Computed values

1. hexagonal V2AlC (P63/mmc, #194), Sn dopant on an Al site: r²SCAN atomic magnetic moment of tin 0 μ_B, relaxation volume ΔV_rel 5.4 Å³, shortest Sn-V interatomic distance 2.75 Å, shortest Sn-Al interatomic distance 2.96 Å